Simulation summary

intermetallic BaMg2Au3 (Cmcm) was studied in r2SCAN, where its cell volume per atom equals 24 A^3/atom.
the hafnium iridium boride Hf3Ir5B2 (P4/mbm) was studied in r2SCAN, where its L* value equals 74, its CIELAB a* (+ red, − green) equals 4, its yellowness (b*) equals -3 and its CIE 1976 a,b chroma equals 5.
the potassium cadmium tin chloride K2CdSnCl6 (R3) was studied in r2SCAN+rVV10, where its electric field gradient Vzz at Cd equals 1.07 ×10²¹ V/m², its Cd quadrupolar asymmetry parameter ηQ equals 0.00, its electric field gradient Vzz at Sn equals 1.24 ×10²¹ V/m² and its Sn quadrupolar asymmetry parameter ηQ equals 0.00.
NiFe2(PO4)3 (R-3c) was studied in r2SCAN+U, where its plasma frequency equals 1.05 eV, its vF,rms equals 1.06 ×10⁵ m/s, its resistivity–mean free path product (ρλ) equals 50.8 ×10⁻¹⁶ Ω m², its ħω_p,min equals 0.91 eV, its maximum plasma energy ħω_p equals 1.12 eV and its product of bulk resistivity and mean free path (ρ0λ) along the optimal axis equals 46.3 ×10⁻¹⁶ Ω m².